Calculated properties

Within r²SCAN+U, SrMgVF$_{6}$ (space group Cccm) is found to have a mean atomic volume of 14 Å3/atom.
Within r2SCAN, Ba$_{2}$CrS$_{4}$ (space group Pnma) is found to have a density ρ of 4.04 g/cc, an energy above the lowest-energy combination of other phases of 30 meV/atom and an atomization energy per atom of 4.52 eV per atom.
Within r2SCAN, W$_{4}$Si (space group I4/m) is found to have a bulk elastic modulus of 292 GPa.
Within r²SCAN+rVV10, NiGaSbS4 (space group P4122) is found to have a mean atomic volume of 20 Å3/atom.
Within r2SCAN, YCo$_{2}$Cu$_{3}$ (space group Pmma) is found to have a mean atomic volume of 14 Å3/atom.
Within r²SCAN+U, TiNb$_{2}$O$_{4}$ (space group Cm) is found to have a density ρ of 5.89 g/cc, an energy above the lowest-energy combination of other phases of 69 meV/atom and a DOS(E$_{F}$) of 0.18 per eV per atom.
SrPdF$_{6}$ (space group R$\bar{3}$) was studied in r2SCAN, where its magnetic moment per atom equals 0.0 μ_B/atom.
Zr$_{6}$AlGe (space group Cm) was studied in r2SCAN (remark: the magnetic order is undecided), where its max. atomic moment equals 0.31 μ_B, its saturation magnetization equals 0.01 T and its FM stabilisation energy against the most favourable competing order equals 0.0 meV per magnetic atom.
VCu$_{2}$Bi (space group Pmm2) was studied in r²SCAN+rVV10, where its density ρ equals 9.48 g/cc, its energy above the lowest-energy combination of other phases equals 39 meV/atom, its atomization energy per atom equals 3.91 eV per atom and its DOS(E$_{F}$) equals 0.38 per eV per atom.
Within r²SCAN+DMFT at 600 K with a fixed double counting, TiW$_{4}$Mn$_{5}$ (space group Cmmm) (double counting: fixed, bands: r2scan, kelvin: 600) is found to have a magnetic-ion share of the DMFT DOS at the gap edge where that share is smaller (0 if gapless or if a wide band sets the gap) of 0.00 %.
Within r²SCAN+rVV10, LaCuSiTe$_{4}$ (space group P$\bar{1}$) (nonmagnetic calculation) is found to have a heat of formation of -0.6 eV per atom.
Within r2SCAN, Ta$_{3}$Pt$_{4}$C (space group R$\bar{3}$) is found to have a heat of formation of -0.5 eV per atom.
Within r2SCAN, Ca$_{2}$PdZrO$_{6}$ (space group R$\bar{3}$) is found to have a heat of formation of -2.6 eV per atom.
Within rev-vdW-DF2, GeTeSe (space group P2$_{1}$/m) is found to have a mean atomic volume of 27 Å3/atom.
Within r²SCAN+rVV10, InHfPSe$_{6}$ (space group C2/m) is found to have a magnetic moment per atom of 0.0 μ_B/atom.
Co$_{2}$PdSb$_{2}$ (space group Immm) was studied in r2SCAN, where its bulk elastic modulus equals 86 GPa.
Mn$_{2}$InTiTe$_{5}$ (space group Cmcm) was studied in r²SCAN+rVV10, where its density ρ equals 6.32 g/cc, its energy above the lowest-energy combination of other phases equals 108 meV/atom, its atomization energy per atom equals 3.52 eV per atom and its DOS(E$_{F}$) equals 0.38 per eV per atom.
PbAu$_{2}$O$_{3}$(O$_{2}$) (space group P$\bar{1}$) was studied in r²SCAN+rVV10, where its heat of formation equals -0.4 eV per atom.
BaLaFe$_{3}$O$_{7}$ (space group Cmm2) was studied in r²SCAN+U, where its heat of formation equals -2.4 eV per atom.
Mn$_{2}$Fe$_{2}$Rh$_{2}$AlB$_{2}$ (space group Cmmm) was studied in r2SCAN, where its density ρ equals 7.89 g/cc, its energy above the lowest-energy combination of other phases equals 65 meV/atom, its atomization energy per atom equals 5.23 eV per atom and its DOS(E$_{F}$) equals 0.30 per eV per atom.
Ba$_{4}$IrO$_{6}$(O$_{2}$) (space group C2/m) was studied in HSE06, where its calculated band gap E$_{g}$ equals 2.0 eV.
Within r²SCAN+U+rVV10, Bi2CuCoO6 (space group Pnma) is found to have a mean atomic volume of 13 Å3/atom.
Within r²SCANh, Dy3SbO3 (space group C2/m) (remark: 4f levels left out) is found to have a calculated min. direct gap of 1.62 eV.
a (1 1 0)-oriented MgVSiO$_{4}$ surface (space group P4$_{1}$22) was studied in r2SCAN, where its surface energy equals 1.6 J/m².
Within vdW-DF3-opt2, MgAl$_{2}$SbAsSe$_{4}$ (space group P3m1) is found to have a heat of formation of -0.7 eV per atom.
InBS$_{3}$ (space group Cc) was studied in r²SCAN+rVV10, where its calculated min. direct gap equals 2.15 eV.
Within r²SCAN+rVV10, a (0001)-oriented HgReCl$_{6}$ surface (space group P$\bar{3}$1c) is found to have an IP of 6.9 eV.
Within r2SCAN, Fe2MnSn (space group Cmcm) is found to have a density ρ of 8.10 g/cc, an energy above the lowest-energy combination of other phases of 68 meV/atom, an atomization energy per atom of 3.91 eV per atom and a DOS(E$_{F}$) of 0.77 per eV per atom.
Within r2SCAN, ZrVGe (space group P$\bar{6}$2m) is found to have an elastic shear modulus of 84 GPa and a modulus of elasticity of 208 GPa.
Within r²SCAN+rVV10, AgBi$_{2}$Te$_{4}$ (space group Cm) is found to have a heat of formation of -0.2 eV per atom.
Within r2SCAN, dititanium carbide (space group R$\bar{3}$m) (nonmagnetic calculation) is found to have a heat of formation of -0.7 eV per atom.
Within HSE06, BaAuF6 (space group C2/m) is found to have a calculated band gap E$_{g}$ of 2.5 eV.